fluorinated α-Al2O3 (0001) surface with an F coverage of 10.2 nm⁻², reaction Al(NMe2)2* + F* + HNMe2(g) → Al(NMe2)3* + HF(g) at a top Al atom (originally bonded to 3 F and 3 O), rebuilt surface structure, A_cell = 1.37 nm² by HSE06-D3(BJ)//r2SCAN+rVV10 (remark: not checked against measurements; a state may be metastable; the surface has many rebuilt forms, and lower ones may exist) -> reaction energy of the ligand's uptake 1.55 eV
(001) SnF4, reaction Sn(HCOO)* + F* + HCOOH(g) → Sn(HCOO)2* + HF(g) at a top Sn atom (originally bonded to 6 F), 1.65 nm² supercell by rev-vdW-DF2//r2SCAN+rVV10 (remark: not checked against measurements) -> reaction energy of the ligand's uptake 0.04 eV
F-covered monoclinic ZrO2(-111), 18.0 F atoms/nm², reaction Zr(acac)2* + F* + Sn(acac)2(g) → Zr(acac)3* + SnF(acac)(g) at a top Zr atom (originally bonded to 6 F; already out on the surface, 6.4 Å from its lattice site), rebuilt surface structure, A_cell = 1.33 nm² by HSE06-D3(BJ)//r2SCAN+rVV10 (remark: not checked against measurements; crowded by its periodic images; the surface has many rebuilt forms, and lower ones may exist; the surface is metastable, as it has a lower form) -> reaction energy of the ligand's uptake -0.30 eV
α-AlF3(11-20), reaction Al* + F* + HCOOH(g) → Al(HCOO)* + HF(g) at a top Al atom (originally bonded to 5 F), 1.39 nm² supercell by r2SCAN+rVV10 (remark: not checked against measurements) -> reaction energy of the ligand's uptake -0.91 eV
(-111) HfF4, reaction Hf(C2H5)2* + F* + Zn(C2H5)2(g) → Hf(C2H5)3* + ZnF(C2H5)(g) at a top Hf atom (originally bonded to 6 F), 1.78 nm² supercell by ωB97M-V//r2SCAN+rVV10 (remark: not checked against measurements) -> reaction energy of the ligand's uptake 1.95 eV
(10-10) LaCl3, reaction La* + Cl* + C2H6(g) → La(C2H5)* + HCl(g) at a top La atom (originally bonded to 8 Cl), 1.96 nm² supercell by HSE06-D3(BJ)//r2SCAN+rVV10 (remark: not checked against measurements) -> reaction energy of the ligand's uptake 2.86 eV
AgCl(100), reaction Ag* + pyridine(g) → Ag(py)* (py = pyridine) at a top Ag atom (originally bonded to 4 Cl), 1.81 nm² cell by r2SCAN+rVV10 (remark: not checked against measurements; the whole slab distorted, so it may not be the real surface) -> reaction energy of the ligand's uptake -0.92 eV
five-coordinate site of ScF3(100), reaction Sc(acnac)* + F* + Hacnac(g) → Sc(acnac)2* + HF(g) (acnac = 4-iminopent-2-en-2-olate) at a top Sc atom (originally bonded to 5 F), 1.62 nm² supercell by RPBE//r2SCAN+rVV10 (remark: not checked against measurements; a state may be metastable; includes a rearrangement of the surface) -> reaction energy of the ligand's uptake 2.20 eV